DFT results

Mo2Se3Te (R3m) by LDA (remark: doubtful: it includes the strain energy of another functional's geometry) → ΔEf -0.52 eV atom⁻¹
trigonal V2ReS4Se2 (P3m1), with the lattice vectors of Ta2ReS4Se2 by rVV10 → mean nearest-neighbour distance 2.471 Å, ⟨d⟩ from the V site to its 6 NNs 2.434 Å
monoclinic VMo2NbS8 (P2/m) by r2SCAN → ΔEf -0.79 eV atom⁻¹
orthorhombic Co2Ir3Al4 (Pmmm) by mBEEF → electronic DOS in a window of about ±0.2 eV centered on the Fermi energy 0.484 states/eV per atom, DOS spin polarization near EF -35.96 %, largest local magnetic moment (spin contribution) 2.050 μB
triclinic C6H8Ga2O4 (P-1) by r2SCAN+D3(BJ) → volume 9.7 Å³/atom
tetragonal V2Al (I4/mcm) by AM05 (remark: doubtful) → ΔEf 0.09 eV atom⁻¹
tetragonal TiNi4Pt5 (P4/mmm) by PBEsol → density 15.81 g/cc, mean nearest-neighbour distance 2.618 Å, lattice parameter along the a axis 2.703 Å, length of lattice vector c 18.09 Å, average distance from the Pt site to its first coordination shell 2.612 Å
alpha-TiPd, -3.6% strain along the [100] axis, no transverse cell relaxation by r2SCAN → mean nearest-neighbour distance 2.657 Å, minimum distance from Ti to its nearest neighbors 2.657 Å, longest Ti bond length in the first coordination shell 2.949 Å
hexagonal Sc5Ge3 (P6_3/mcm), ε_biax = -3% in the (0001) plane by HSE06 → strain energy 30.74 meV/atom, avg. in-plane stress (+ = tension) -8.632 GPa
hexagonal Hf4InC2Sb (P-6m2) by WC (remark: doubtful: the average over energy may be far from the value at the Fermi level itself, and can even change the other way) → electronic DOS in a window of about ±0.2 eV centered on the Fermi energy 0.342 states/eV per atom
trigonal NbMo3Se6Te2 (P3m1), ε_biax = +0.8% in the (0001) plane by r2SCAN+D3(BJ) → strain energy 1.626 meV/atom, avg. in-plane stress (+ = tension) 1.561 GPa
tetragonal IrPtNi3Al5 (P4mm) by r2SCAN → ΔEf -0.82 eV atom⁻¹
triclinic C17H15NO4 (P1) by LDA → electron effective mass m* 4.56 m_0
hexagonal Hf6P2As (P-62m) by r2SCAN → electronic DOS in a window of about ±0.2 eV centered on the Fermi energy 0.640 states/eV per atom
tetragonal MoIr8 (I4/mmm) by SevenNet-0 (machine-learned potential) → elastic tensor component C44 105.3 GPa, Poisson's ratio from the Hill-averaged bulk and shear moduli 0.389, longitudinal wave velocity of the polycrystalline aggregate 4.530 km/s, speed of sound (shear waves, polycrystal) 1.928 km/s, ΘD (elastic) 265.2 K
triclinic Pd2Li13 (P-1) by PET-OMat-S (machine-learned potential) → volume 17.1 Å³/atom
trigonal Li14MnCuO9 (P3), ε_biax = +3% in the (0001) plane by PBEsol → volume 9.4 Å³/atom
monoclinic BaCaMn4Bi4 (Pm) by HSE06 (remark: not the ground state) → calculated band gap 0.00 eV
orthorhombic IrCu2Al4 (Cmmm) by v2-sregTM → calculated band gap 0.00 eV
monoclinic Au2CdGeSe3Te (Cm) by MACE-MPA-0 (machine-learned potential) → ΔEf -0.20 eV atom⁻¹
CsBe4As3 (P4/mmm) by r2SCAN+D4 → ΔEf -0.36 eV atom⁻¹
trigonal Ti3SbO2 (P-3m1) by optB88-vdW → calculated band gap 0.00 eV
orthorhombic Cr2Zn2CoNi (Amm2) by PBEsol → electronic DOS in a window of about ±0.2 eV centered on the Fermi energy 0.508 states/eV per atom
monoclinic RbCN, P = 0.5 GPa by PET-OMAD-S (machine-learned potential) → volume 24.9 Å³/atom
orthorhombic CaZnO2 (Pmmn) by PBEsol → electron effective mass m* 0.31 m_0
RbGeBi (P63mc) by PBEsol → volume 35.3 Å³/atom
monoclinic Hf2Zr2S5Se3 (Pm) by r2SCAN+D3(BJ) → minimum distance from S to its nearest neighbors 2.531 Å, longest S bond length in the first coordination shell 2.570 Å
Ir4Hg3Si (I4/mmm) by PET-MAD-S 1.6 (machine-learned potential) (remark: without LO-TO splitting) → maximum zone-center phonon frequency (no LO-TO splitting) 230 cm^-1
MgAl2TiO6 (P-3m1) by rigid-ion Morse (force field) → elastic tensor component C44 72.32 GPa, Poisson's ratio from the Hill-averaged bulk and shear moduli 0.270
tetragonal Ag2MgSiO4 (I-4), P = 8 GPa by HSE06 (remark: doubtful) → hole effective mass (harmonic mean over directions) 2.217 m_0
BaAg2SnSe3Te (P1) by r2SCAN → calculated band gap 0.51 eV
monoclinic CaPtP6 (C2/m), with the lattice vectors of SrPtP6 by r2SCAN → compression modulus 43 GPa